formula	space group	case	theory	¹³C hyperfine A-tensor eigenvalue closest to zero [MHz]	¹³C hyperfine principal value A2 (intermediate in magnitude) [MHz]	largest-magnitude principal value of the ¹³C hyperfine tensor [MHz]	core contribution to A_iso(¹³C) [MHz]
carbon (C)	Fd-3m	substitutional nickel impurity, charge 0, spin 1, about C3v symmetry, nucleus: C with 4 C at 1.52 to 1.55 Å, 2.47 Å from the atom with the most spin, mean of 3 alike	HSE06	-5.31	-6.96	-7.36	0.74
4H-SiC	P63mc	Al on Si's site next to B on C's site, 4H polytype, charge -1, spin 1/2, on the hexagonal site of Si and the quasi-cubic site of C, about Cs symmetry, nucleus: C with 3 Si at 1.85 Å and 1 Al at 1.96 Å, 3.29 Å from the atom with the most spin	HSE06	6.00	6.43	16.5	-3.29